TlIn5GaO9F3 (#1) | G0W0@r2SCAN | calculated smallest vertical QP gap minus fundamental QP gap (G₀W₀ without e–h interaction) 0.06 eV
zircon-type HoVO4 | G0W0@r2SCAN (remark: 4f levels left out) | calculated smallest vertical QP gap minus fundamental QP gap (G₀W₀ without e–h interaction) 0.00 eV
H2SiCO (P4/m) | G0W0@r2SCAN | calculated smallest vertical QP gap minus fundamental QP gap (G₀W₀ without e–h interaction) 0.07 eV
TaBO4 (I41/amd) | G0W0@r2SCAN | calculated smallest vertical QP gap minus fundamental QP gap (G₀W₀ without e–h interaction) 0.04 eV
Ag4BeAl2Si3O12 (#112) | G0W0@r2SCAN | calculated smallest vertical QP gap minus fundamental QP gap (G₀W₀ without e–h interaction) 0.00 eV
W3Te2Se4 (#8) | G0W0@r2SCAN | calculated smallest vertical QP gap minus fundamental QP gap (G₀W₀ without e–h interaction) 0.25 eV
hafnium tin oxide (HfSn2O6) (#136) | G0W0@r2SCAN | calculated smallest vertical QP gap minus fundamental QP gap (G₀W₀ without e–h interaction) 0.00 eV
chalcopyrite LiGaTe2 | G0W0@r2SCAN | calculated smallest vertical QP gap minus fundamental QP gap (G₀W₀ without e–h interaction) 0.09 eV
lithium gold oxide (Li5AuO4) (#12) | G0W0@r2SCAN | calculated smallest vertical QP gap minus fundamental QP gap (G₀W₀ without e–h interaction) 0.04 eV
Mg2Au3SbO6 (C2/m) | G0W0@r2SCAN | calculated smallest vertical QP gap minus fundamental QP gap (G₀W₀ without e–h interaction) 0.21 eV
Hf5Sn7O24 (P1) | G0W0@r2SCAN | calculated smallest vertical QP gap minus fundamental QP gap (G₀W₀ without e–h interaction) 0.06 eV
Cs2K5SbTe2 (I4/mmm) | G0W0@r2SCAN | calculated smallest vertical QP gap minus fundamental QP gap (G₀W₀ without e–h interaction) 0.00 eV
zircon-type BiVO4 | G0W0@r2SCAN | calculated smallest vertical QP gap minus fundamental QP gap (G₀W₀ without e–h interaction) 0.00 eV
Zn2Ta2NF11 (#65) | G0W0@r2SCAN | calculated smallest vertical QP gap minus fundamental QP gap (G₀W₀ without e–h interaction) 0.00 eV
scandium rhodium sulfide (Sc3RhS6) (#146) | G0W0@r2SCAN | calculated smallest vertical QP gap minus fundamental QP gap (G₀W₀ without e–h interaction) 0.06 eV
orthorhombic CaHfO3 (Pnma) | G0W0@r2SCAN | calculated smallest vertical QP gap minus fundamental QP gap (G₀W₀ without e–h interaction) 0.00 eV
Ba2Sr4Hf3O10S2 (Cmce) | G0W0@r2SCAN | calculated smallest vertical QP gap minus fundamental QP gap (G₀W₀ without e–h interaction) 0.00 eV
β-Li5AlO4 | G0W0@r2SCAN | calculated smallest vertical QP gap minus fundamental QP gap (G₀W₀ without e–h interaction) 0.06 eV
Y7As3Se6 (#12) | G0W0@r2SCAN | calculated smallest vertical QP gap minus fundamental QP gap (G₀W₀ without e–h interaction) 0.03 eV
orthorhombic CaSnO3 | G0W0@r2SCAN | calculated smallest vertical QP gap minus fundamental QP gap (G₀W₀ without e–h interaction) 0.11 eV
barium indium iodide (BaInI3) (#62) | G0W0@r2SCAN | calculated smallest vertical QP gap minus fundamental QP gap (G₀W₀ without e–h interaction) 0.00 eV
Cd3ZnTe4 (P-43m) | G0W0@r2SCAN | calculated smallest vertical QP gap minus fundamental QP gap (G₀W₀ without e–h interaction) 0.00 eV
calcium cadmium oxide (Ca3Cd2O5) (#71) | G0W0@r2SCAN | calculated smallest vertical QP gap minus fundamental QP gap (G₀W₀ without e–h interaction) 0.19 eV